Calculations on the etch step *PtF5 + *F → PtF6(g) (the Pt is an adatom, and takes F from the terrace) on Pt(111) with 3.7 F/nm² on the terrace (1.07 nm² surface cell) with r2SCAN+rVV10 (remark: not checked against measurements) yield an energy change to the adsorbed product in its lowest-energy binding mode found of 0.16 eV.
Calculations on the etch step (*Ge)(*Si)GeCl2 → the surface without it + GeCl2(g) (GeCl2 leaving; once the site has reacted with 1 HCl) on (2×1)-reconstructed Si0.5Ge0.5(100) surface with each dimer atom terminated by one chlorine atom (at the Ge that starts bonded to Cl at 2.17, Cl at 2.18, Si at 2.41 and Ge at 2.45 Å, whose 2.41 Å bond breaks, whose 2.45 Å bond breaks, 1.22 nm² cell) with rev-vdW-DF2//r2SCAN+rVV10 (remark: not checked against measurements; includes the strain of a crowded layer; one random arrangement of the alloy) yield an E(adsorbed products) − E(reactants), before desorption of 0.74 eV.
Calculations on the etch step *IrF5 + *F → IrF6(g) (the Ir is an adatom, and takes F from the terrace) on Ir(111) with 8.8 F/nm² on the terrace (1.02 nm² surface cell) with r2SCAN+rVV10 (remark: not checked against measurements; the path was followed in a higher electronic state) yield an energy of reaction to the adsorbed products, desorption energy not included of 0.74 eV.
Calculations on the ligand transfer O* + CCl4 → O-CCl3* + Cl*, which hands Cl to a top Sc atom (originally bonded to 5 O) on bare bixbyite Sc2O3(111) (1.67 nm² cell) with rev-vdW-DF2//r2SCAN+rVV10 (remark: not checked against measurements; the ligand ends on another atom) yield an E(product) − E(separated reactants) of -2.96 eV.
With rev-vdW-DF2, we obtain for the reaction CHCC* → CH* + C2* on N-terminated ε-TaN(10-11) (remark: not checked against measurements) a reaction energy with each species adsorbed separately of -0.74 eV.
With rev-vdW-DF2, we obtain for SiHCl3* dissociation into SiHCl2* and Cl* on the Si-terminated (112) surface of tetragonal MoSi2 with 6.5 preadsorbed Br atoms per nm² (surface cell area 1.24 nm²) (remark: not checked against measurements; the surface itself rearranges; the layer rearranges into a lower form than its reference; the layer rearranges into a higher form than its reference, and a lower one may exist; the layer has a lower arrangement that the search missed) a reaction energy with each species adsorbed separately of 0.10 eV.
Calculations on the reaction AlH(CH3)2* → AlH(CH3)* + CH3* on Al-terminated RuAl(100) precovered with 2.5 (EtCp) per nm² (surface cell area 1.61 nm²) with optB88-vdW//rev-vdW-DF2 (remark: this method puts whole depositions too far uphill; the layer rearranges into a higher form than its reference, and a lower one may exist; the search may have missed a lower arrangement of the layer) yield a reaction energy with each species adsorbed separately of 0.21 eV.
With RPBE//rev-vdW-DF2, we obtain for the reaction Hf(NH2)CpCl2* → HfCp(NH)Cl2* + H* on Hf/N-terminated HfN(100) (remark: this method puts whole depositions too far uphill) a reaction energy with each species adsorbed separately of -0.23 eV.